Formula  Space group  Case  Functional  E − E(P-43m ordering) [meV atom⁻¹]
Hg3ZnS4  Amm2  Ima2 order  PET-OMat-S (machine-learned potential)  10.54